Calculated properties

untwisted double-layer MoSe2 with staggered AbA BcB stacking order, sites lettered from the bottom, anions in capitals, doped by two symmetric gates, carriers at 300 K, atoms held fixed, steps are vacuum above minus below, each extrapolated to the plane midway between the outermost atoms
functional: DFT (LDA)
remark: the same calculation in r2SCAN+rVV10 missed its lab check
potential step at a hole density of 3×10¹³ cm⁻²: -59.2 mV
potential step at a hole density of 1×10¹³ cm⁻²: -66.1 mV
potential step at a hole density of 0.3×10¹³ cm⁻²: -68.7 mV
electrostatic potential step without doping: -69.9 mV
step in electrostatic potential with 0.3×10¹³ excess electrons per cm²: -66.2 mV
step in electrostatic potential with 1×10¹³ excess electrons per cm²: -58.3 mV

untwisted double-layer WS2 with staggered AbA BcB stacking order, sites lettered from the bottom, anions in capitals, doped by two symmetric gates, carriers at 300 K, atoms held fixed, steps are vacuum above minus below, each extrapolated to the plane midway between the outermost atoms
functional: rev-vdW-DF2 with spin-orbit coupling
remark: the same calculation in r2SCAN+rVV10 missed its lab check
potential step at a hole density of 3×10¹³ cm⁻²: -42.2 mV
potential step at a hole density of 1×10¹³ cm⁻²: -53.8 mV
potential step at a hole density of 0.3×10¹³ cm⁻²: -58.5 mV
electrostatic potential step without doping: -60.7 mV
step in electrostatic potential with 0.3×10¹³ excess electrons per cm²: -54.2 mV
step in electrostatic potential with 1×10¹³ excess electrons per cm²: -41.6 mV

4-layer stack of BN in Ab Bc Ab Bc stacking, sites lettered from the bottom, anions in capitals, doped by two symmetric gates, carriers at 300 K, atoms held fixed, steps are vacuum above minus below, each extrapolated to the plane midway between the outermost atoms
functional: r2SCAN+rVV10
remark: this method missed its lab check
potential step at a hole density of 3×10¹³ cm⁻²: 15.0 mV
potential step at a hole density of 1×10¹³ cm⁻²: 42.5 mV
potential step at a hole density of 0.3×10¹³ cm⁻²: 80.5 mV
electrostatic potential step without doping: 115.8 mV

antiparallel PtS2 homobilayer with the stacking sequence AbC AcB, sites lettered from the bottom, anions in capitals, doped by two symmetric gates, carriers at 300 K, atoms held fixed, steps are vacuum above minus below, each extrapolated to the plane midway between the outermost atoms
functional: rev-vdW-DF2 with spin-orbit coupling
remark: the same calculation in r2SCAN+rVV10 missed its lab check
potential step at a hole density of 3×10¹³ cm⁻²: 94.0 mV
potential step at a hole density of 1×10¹³ cm⁻²: 102.9 mV
potential step at a hole density of 0.3×10¹³ cm⁻²: 106.3 mV
electrostatic potential step without doping: 107.9 mV
step in electrostatic potential with 0.3×10¹³ excess electrons per cm²: 103.8 mV
step in electrostatic potential with 1×10¹³ excess electrons per cm²: 95.1 mV